DFT results

According to rev-vdW-DF2//r2SCAN+rVV10, the reaction O-Ru(C5H5)* + H2O → O-Ru(OH)* + CpH (co-reactant's ligand exchange; following O-H* + RuCp2 → O-Ru(C5H5)* + CpH; the grafted Ru is bonded to one O and one OH of the surface) on α-cristobalite SiO2(101) with 4.9 single silanols per nm² (1.63 nm² cell) (remark: not checked against measurements) has an adsorption energy prior to reaction, negative for binding of -0.91 eV, an overall reaction energy, from separated reactants to separated products of 2.58 eV, a pre-desorption reaction energy, from separated reactants to adsorbed products of -0.06 eV and a desorption energy of the volatile product of 2.65 eV.
According to rev-vdW-DF2//r2SCAN+rVV10, the etch step (*Si)(*SiH)2SiH + H2O(g) → (*Si)(*SiH)2Si(OH) + H2(g) (H2O replacing H) on Si(110), with one H on each top Si atom (1.25 nm² cell) (remark: not checked against measurements) has a pre-reaction adsorption energy (negative = favorable) of -0.13 eV, an energy of the separated products relative to the separated reactants of -0.61 eV, an energy change on forming the adsorbed products from the separated reactants of -0.66 eV and an E_des of the gaseous product of 0.05 eV.
According to HSE06-D3(BJ)//r2SCAN+rVV10, the reaction SiH2Cl2(g) → SiH2Cl* + Cl* (dissociative adsorption) at the two atoms of one dimer (bare Si and bare Si) on H-terminated Si0.5Ge0.5(001)-(2×1) apart from the reaction site, pseudomorphically strained to Si (−2.0%) (2.36 nm² supercell) (remark: not checked against measurements; one random arrangement of the alloy) has an adsorption energy prior to reaction, negative for binding of -0.53 eV and a reaction energy with the separated reactants as the zero of energy, to the product of -2.56 eV.